DFT results

MoCl4 adsorbed on the Mo(110) surface precovered with 10.7 × 10^14 Si atoms/cm², 1.12 nm² cell / rev-vdW-DF2 / net Bader charge on the adsorbate -1.04 e / work function change on adsorption 0.28 eV / highest harmonic wavenumber of the adsorbate 385 cm-1
benzotriazole adsorbed on α-cristobalite SiO2(101) with 2.4 OSiMe3 and 2.4 OH per nm², coverage 0.61 per nm², intact / r2SCAN+rVV10 (remark: distant slab atoms move, so it may depend on the cell's size; one of several forms of this termination) / net Bader charge on the adsorbate 0.04 e / vacuum level shift on adsorption -0.16 eV
O2 adsorbed on Ru(0001) precovered with 1 ML H in fcc hollows, coverage 0.99 per nm², intact / r2SCAN+rVV10 (remark: at best metastable, as a reacted form is lower in r2SCAN+rVV10; a bond of the surface opens) / net Bader charge on the adsorbate -0.84 e / work function change on adsorption 0.27 eV / magnitude of the adsorbate's Hirshfeld spin moment 0.00 μB
SiHI* on tetragonal MoSi2(110) (Mo/Si termination) / rev-vdW-DF2 (remark: some starts fell apart, so it may be short-lived) / net Bader charge on the adsorbate -0.28 e / work function change on adsorption (one adsorbate per 1.25 nm²) 0.15 eV / highest harmonic wavenumber of the adsorbate 2048 cm-1
EtOH adsorbed on fluorinated monoclinic HfO2(-111), with 18.3 F per nm², coverage 0.76 per nm², intact / r2SCAN+rVV10 (remark: the surface is metastable, as it has a lower form; a bond of the surface opens) / net Bader charge on the adsorbate 0.10 e / vacuum level shift on adsorption -0.59 eV
CH3CH2CH adsorbed on Co/Si-terminated CoSi(100) / rev-vdW-DF2 / net Bader charge on the adsorbate -0.78 e / work function change on adsorption (one adsorbate per 1.17 nm²) -0.47 eV / highest harmonic wavenumber of the adsorbate 3021 cm-1
CHCH2CHC adsorbed on Ir(211) / rev-vdW-DF2 / net Bader charge on the adsorbate -0.48 e / work function change on adsorption (one adsorbate per 1.09 nm²) -0.50 eV / highest harmonic wavenumber of the adsorbate 2998 cm-1
Zr(NEtMe)4 adsorbed on Si(100)-(2×1), with one H on each dimer atom, coverage 0.42 per nm², intact / r2SCAN+rVV10 / net Bader charge on the adsorbate 0.02 e / vacuum level shift on adsorption -0.21 eV
Zn(Me-amd) adsorbed on Co(0001), Me-amd: N,N'-dimethylacetamidinate / rev-vdW-DF2 (remark: some starts fell apart, so it may be short-lived) / net Bader charge on the adsorbate -0.01 e / work function change on adsorption (one adsorbate per 0.85 nm²) -1.60 eV / highest harmonic wavenumber of the adsorbate 3066 cm-1
RuO4 adsorbed on β-Si3N4(0001) with 6.0 OH and 6.0 NH per nm², coverage 0.67 per nm², intact / r2SCAN+rVV10 (remark: the surface is metastable, as it has a lower form) / net Bader charge on the adsorbate -0.02 e / vacuum level shift on adsorption -0.07 eV
RhO(acac)/Rh(111) adsorption system, acac: acetylacetonate / rev-vdW-DF2 / net Bader charge on the adsorbate -0.48 e / work function change on adsorption (one adsorbate per 1.01 nm²) -0.98 eV / highest harmonic wavenumber of the adsorbate 3046 cm-1
Cp adsorbed on Co/Si-terminated CoSi2(110) / rev-vdW-DF2 / net Bader charge on the adsorbate -1.99 e / work function change on adsorption (one adsorbate per 1.21 nm²) -0.67 eV / highest harmonic wavenumber of the adsorbate 3050 cm-1
CH3C(CH)CH3 on Cu(111) / rev-vdW-DF2 / net Bader charge on the adsorbate -0.32 e / work function change on adsorption (one adsorbate per 0.9 nm²) -0.86 eV / highest harmonic wavenumber of the adsorbate 3023 cm-1
CF on W(110) / rev-vdW-DF2 / net Bader charge on the adsorbate -1.03 e / work function change on adsorption (one adsorbate per 1.14 nm²) 0.21 eV / highest harmonic wavenumber of the adsorbate 1009 cm-1
Hf(NMe2)4 adsorbed on hydroxylated β-Ga2O3(010), with 5.8 terminal OH and 5.8 bridging OH per nm², coverage 0.73 per nm², intact / r2SCAN+rVV10 (remark: at best metastable, as a reacted form is lower in r2SCAN+rVV10) / net Bader charge on the adsorbate 0.16 e / vacuum level shift on adsorption -0.43 eV
MoCl5 adsorbate on a clean bixbyite Y2O3(111) slab, coverage 0.52 per nm², intact / r2SCAN+rVV10 (remark: at best metastable, as a reacted form is lower in r2SCAN+rVV10) / net Bader charge on the adsorbate -0.64 e / vacuum level shift on adsorption 0.67 eV / magnitude of the adsorbate's Hirshfeld spin moment 1.03 μB